{"formula": "indium gallium zinc oxide (InGaZnO4)", "sg": "#10", "case": "cobalt substitutional on gallium, Ga and Zn ordered in rows, charge -1, spin 3/2, about Cs symmetry, nucleus: Ga with 5 O at 1.85 to 2.20 Å, 3.31 Å from the atom with the most spin, mean of 2 alike", "xc": "HSE", "remark": "the isotropic part lacks core polarization", "A_iso(⁶⁹Ga) [MHz]": 7.46, "Ga-69 dipolar hyperfine constant A_dip (A∥ = A_iso + 2A_dip) [MHz]": 0.53}
{"formula": "beta-gallium sesquioxide", "case": "carbon substitutional on oxygen, charge -1, spin 1/2, on the O site with 3 Ga at a mean 1.87 Å, about Cs symmetry, nucleus: Ga with 6 O at 1.94 to 2.12 Å, 3.43 Å from the atom with the most spin", "xc": "DD-PBE0 on HSE06 geometries", "remark": "the isotropic part lacks core polarization", "A_iso(⁶⁹Ga) [MHz]": -7.19, "Ga-69 dipolar hyperfine constant A_dip (A∥ = A_iso + 2A_dip) [MHz]": 0.34}
{"formula": "wurtzite GaN", "sg": "P63mc", "case": "Cd on Ga's site next to In on Ga's site, charge +1, spin 1, about C1 symmetry, nucleus: Ga with 4 N at 1.93 to 1.94 Å, 3.89 Å from the atom with the most spin", "xc": "PBEsol on HSE06 geometries", "remark": "the isotropic part lacks core polarization", "A_iso(⁶⁹Ga) [MHz]": -23.0, "Ga-69 dipolar hyperfine constant A_dip (A∥ = A_iso + 2A_dip) [MHz]": 0.70}
{"formula": "zinc-blende GaP", "sg": "F-43m", "case": "vacancy of P next to interstitial H, charge +1, spin 1/2, about Cs symmetry, nucleus: Ga with 1 H at 1.60 Å and 3 P at 2.35 to 2.36 Å, 3.91 Å from the atom with the most spin", "xc": "DD-PBE0 on HSE06 geometries", "remark": "this charge is never the stable one; the isotropic part lacks core polarization", "A_iso(⁶⁹Ga) [MHz]": 433, "Ga-69 dipolar hyperfine constant A_dip (A∥ = A_iso + 2A_dip) [MHz]": 16.8}
{"formula": "zinc-blende gallium monoarsenide", "sg": "#216", "case": "zinc substitutional on gallium neighboring an arsenic vacancy, charge -1, spin 1/2, about Cs symmetry, nucleus: Ga with 3 As at 2.49 Å, with the most spin", "xc": "HSE", "remark": "this charge is never the stable one; the isotropic part lacks core polarization", "A_iso(⁶⁹Ga) [MHz]": 2205, "Ga-69 dipolar hyperfine constant A_dip (A∥ = A_iso + 2A_dip) [MHz]": 68.3}
{"formula": "4H-carborundum", "sg": "#186", "case": "chlorine substitutional on carbon neighboring a gallium substitutional on silicon, 4H polytype, charge +1, spin 1/2, on the hexagonal site of C and the hexagonal site of Si, about Cs symmetry, nucleus: Ga with 3 C at 1.93 Å and 1 Cl at 2.36 Å, part of the defect, 3.9 Å from the atom with the most spin", "xc": "r2SCAN on HSE06 geometries", "remark": "rough, as it's sensitive to the k-mesh; the isotropic part lacks core polarization; in a test radical the isotropic part was over 25% off the all-electron value", "A_iso(⁶⁹Ga) [MHz]": 5.45, "Ga-69 dipolar hyperfine constant A_dip (A∥ = A_iso + 2A_dip) [MHz]": 0.13}
{"formula": "ordered Hf0.5Zr0.5O2", "sg": "#7", "case": "gallium substitutional on hafnium neighboring a scandium substitutional on hafnium, polar orthorhombic phase, Hf and Zr in alternate (001) planes, charge -1, spin 1/2, about C1 symmetry, nucleus: Ga with 6 O at 1.98 to 2.06 Å, part of the defect, 2.0 Å from the atom with the most spin", "xc": "DD-PBE0 on HSE06 geometries", "remark": "this charge is never the stable one; the isotropic part lacks core polarization", "A_iso(⁶⁹Ga) [MHz]": -91.8, "Ga-69 dipolar hyperfine constant A_dip (A∥ = A_iso + 2A_dip) [MHz]": 0.92}
{"formula": "sapphire (aluminum(III) oxide)", "case": "gallium substitutional on aluminum neighboring a gallium substitutional on aluminum, charge +1, spin 1/2, about C1 symmetry, nucleus: Ga with 5 O at 1.84 to 2.04 Å, part of the defect, 2.39 Å from the atom with the most spin", "xc": "r2SCAN on HSE06 geometries", "remark": "the isotropic part lacks core polarization; in a test radical the isotropic part was over 25% off the all-electron value", "A_iso(⁶⁹Ga) [MHz]": -53.3, "Ga-69 dipolar hyperfine constant A_dip (A∥ = A_iso + 2A_dip) [MHz]": 1.43}
{"formula": "wurtzite AlN", "sg": "P63mc", "case": "Ga on Al's site next to Hf on Al's site, charge 0, spin 1/2, about C1 symmetry, nucleus: Ga with 4 N at 1.93 to 1.95 Å, part of the defect, 3.14 Å from the atom with the most spin", "xc": "PBEsol on HSE06 geometries", "remark": "rough, as it's sensitive to the k-mesh; the isotropic part lacks core polarization", "A_iso(⁶⁹Ga) [MHz]": -13.0, "Ga-69 dipolar hyperfine constant A_dip (A∥ = A_iso + 2A_dip) [MHz]": -1.03}